Computed values

When Ti2Ga3 on InAlP2(001) is calculated with r2SCAN with HSE06 band edges (remark: this method failed its lab check), the electron injection barrier is 0.93 eV and the hole injection barrier is 1.30 eV. We ran r2SCAN+rVV10 with HSE06 band edges on P6/mmm YB2(11-20) on Cc Cu2SiSe3(010) (remark: this method failed a lab check: a barrier's change between two metals on one substrate) and found that its electron injection barrier is 0.33 eV and its hole injection barrier is 1.09 eV. When a RuAl(110)/trigonal Pr<sub>2</sub>O<sub>3</sub>(0001) Schottky contact is calculated with r2SCAN+rVV10 with HSE06 band edges (remark: this method failed a lab check: a barrier's change between two metals on one substrate; 4f levels left out), the electron injection barrier is 1.73 eV and the hole injection barrier is 3.46 eV. When a Mo<sub>5</sub>Si<sub>3</sub>(110)/trigonal SiO<sub>2</sub>(01-11) Schottky contact is calculated with r2SCAN+rVV10 with HSE06 band edges (remark: this method failed a lab check: a barrier's change between two metals on one substrate), the electron injection barrier is 3.73 eV and the hole injection barrier is 4.14 eV. When Pt in place of Ni at the interface of NiSi0.5Ge0.5(010) on Si0.5Ge0.5(001) (1.62×10¹⁴ per cm²) is calculated with r2SCAN (remark: an idealized interface; this method failed its lab check), the n-type Schottky barrier height is 0.51 eV and the p-type SBH is 0.09 eV. We ran r2SCAN+rVV10 with HSE06 band edges on a Nb<sub>2</sub>AlC(0001)/WO<sub>3</sub>(001) Schottky contact (remark: this method failed a lab check: a barrier's change between two metals on one substrate) and found that its electron injection barrier is -0.96 eV and its hole injection barrier is 2.63 eV. When AgMg(110) on MgO(001) is calculated with r2SCAN+rVV10 with HSE06 band edges, the electron injection barrier is 3.03 eV. We ran r2SCAN+rVV10 with HSE06 band edges on an YbIn(100)/AlInAs<sub>2</sub>(001) [zincblende (100)] Schottky contact (remark: this method failed a lab check: a barrier's change between two metals on one substrate) and found that its electron injection barrier is 0.34 eV and its hole injection barrier is 1.06 eV. We ran r2SCAN+rVV10 with HSE06 band edges on a Ti<sub>2</sub>AlN(0001)/B<sub>4</sub>C(010) Schottky contact (remark: this method failed a lab check: a barrier's change between two metals on one substrate) and found that its electron injection barrier is 2.31 eV and its hole injection barrier is 1.48 eV. We ran r2SCAN+rVV10 with HSE06 band edges on P6/mmm LaCu2(10-11) on Pmc21 AlInN2(010) [wurtzite (10-10)] (remark: this method failed a lab check: a barrier's change between two metals on one substrate) and found that its electron injection barrier is 0.62 eV and its hole injection barrier is 1.89 eV. We ran r2SCAN with HSE06 band edges on Pt3Pb on Ga2AsP(001) (remark: this method failed its lab check) and found that its electron injection barrier is 1.15 eV and its hole injection barrier is 0.66 eV. We ran r2SCAN with HSE06 band edges on GaN(10-10) with a LaRh<sub>3</sub> overlayer (remark: this method failed its lab check) and found that its electron injection barrier is 1.34 eV and its hole injection barrier is 1.81 eV. We ran r2SCAN with HSE06 band edges on Mo5Si3 on GaSb(001) (remark: this method failed its lab check) and found that its electron injection barrier is 0.39 eV and its hole injection barrier is 0.15 eV. When β-Ga<sub>2</sub>O<sub>3</sub>(001) with an AgZn overlayer is calculated with r2SCAN with HSE06 band edges (remark: this method failed its lab check), the electron injection barrier is 0.82 eV and the hole injection barrier is 3.37 eV. We ran r2SCAN+rVV10 with HSE06 band edges on a NbRu(101)/NbRuSb(110) Schottky contact (remark: this method failed a lab check: a barrier's change between two metals on one substrate) and found that its electron injection barrier is 0.08 eV and its hole injection barrier is 0.91 eV. We ran r2SCAN with HSE06 band edges on diamond(110) with a NbCr<sub>2</sub> overlayer (remark: this method failed its lab check) and found that its electron injection barrier is 4.15 eV and its hole injection barrier is 1.14 eV. We ran r2SCAN with HSE06 band edges on α-Ga<sub>2</sub>O<sub>3</sub>(0001) with a HfH<sub>2</sub> overlayer (remark: this method failed its lab check) and found that its electron injection barrier is 0.14 eV and its hole injection barrier is 4.49 eV. When Pnma NiSi(111) on Fm-3m Xe(100) is calculated with r2SCAN+rVV10 with HSE06 band edges (remark: this method failed a lab check: a barrier's change between two metals on one substrate), the electron injection barrier is 3.20 eV and the hole injection barrier is 3.77 eV. We ran r2SCAN with HSE06 band edges on 6H-SiC(0001) with a TiRu overlayer (remark: this method failed its lab check) and found that its electron injection barrier is 1.09 eV and its hole injection barrier is 1.82 eV. When Si(100) with a Ca<sub>5</sub>Si<sub>3</sub> overlayer, with Al segregation is calculated with r2SCAN with HSE06 band edges (remark: this method failed its lab check), the electron injection barrier is 0.89 eV and the hole injection barrier is 0.23 eV. When W(110) on ZnGa<sub>2</sub>O<sub>4</sub>(001) is calculated with r2SCAN+rVV10 with HSE06 band edges, the electron injection barrier is 0.81 eV. We ran r2SCAN with HSE06 band edges on CdS(000-1) with a ZrSi overlayer (remark: this method failed a lab check: a barrier's change between two contacts on one III–V crystal; this method failed a lab check: a barrier's change between two nitrides or other such compounds on Si or Ge) and found that its electron injection barrier is 0.46 eV and its hole injection barrier is 1.71 eV. We ran r2SCAN+rVV10 with HSE06 band edges on a RuO<sub>2</sub>(110)/Zn<sub>2</sub>SnO<sub>4</sub>(001) [spinel (100)] Schottky contact (remark: this method failed a lab check: a barrier's change between two metals on one substrate) and found that its electron injection barrier is 0.90 eV and its hole injection barrier is 1.91 eV. When 4H-SiC(000-1) with a MgAu overlayer is calculated with r2SCAN with HSE06 band edges (remark: this method failed its lab check), the electron injection barrier is 1.94 eV and the hole injection barrier is 1.19 eV. When P4/mmm TaRu(110) on R-3m Ba3P2O8(01-15) is calculated with r2SCAN+rVV10 with HSE06 band edges (remark: this method failed a lab check: a barrier's change between two metals on one substrate), the electron injection barrier is 1.90 eV and the hole injection barrier is 5.15 eV. When Ga_Si at the NiSi<sub>2</sub>(110)/Si(110) interface (incorporated dose: 1.59x10^14 at/cm2) is calculated with HSE06 (remark: an idealized interface; the same calculation in r2SCAN failed its lab check), the n-type Schottky barrier height is 0.45 eV and the p-type SBH is 0.70 eV. We ran r2SCAN with HSE06 band edges on β-Ga<sub>2</sub>O<sub>3</sub>(100) with a Ti<sub>2</sub>Ga overlayer (remark: this method failed its lab check) and found that its electron injection barrier is 0.14 eV and its hole injection barrier is 4.05 eV. When Si in place of Ge at the interface of Al(001) on Ge(001) (1.55×10¹⁴ per cm²) is calculated with HSE06 (remark: an idealized interface; the same calculation in r2SCAN failed its lab check), the n-type Schottky barrier height is 0.41 eV and the p-type SBH is 0.34 eV. We ran r2SCAN with HSE06 band edges on InGaAs<sub>2</sub>(110) with a MoIr<sub>3</sub> overlayer (remark: this method failed its lab check) and found that its electron injection barrier is -0.48 eV and its hole injection barrier is 1.00 eV. We ran r2SCAN+rVV10 with HSE06 band edges on a CuAl<sub>2</sub>(101)/Ca<sub>3</sub>SnO(100) Schottky contact (remark: this method failed a lab check: a barrier's change between two metals on one substrate) and found that its electron injection barrier is 0.66 eV and its hole injection barrier is -0.42 eV. When Pd_Ni substitutional defect at the interface between NiSi(010) and Si(001) (incorporated dose: 1.69x10^14 at/cm2) is calculated with r2SCAN (remark: an idealized interface; this method failed its lab check), the n-type Schottky barrier height is 0.50 eV and the p-type SBH is 0.28 eV. When a CuAu<sub>3</sub>(100)/Cs<sub>2</sub>HgO<sub>2</sub>(001) Schottky contact is calculated with r2SCAN+rVV10 with HSE06 band edges (remark: this method failed a lab check: a barrier's change between two metals on one substrate), the electron injection barrier is 2.64 eV and the hole injection barrier is 0.77 eV.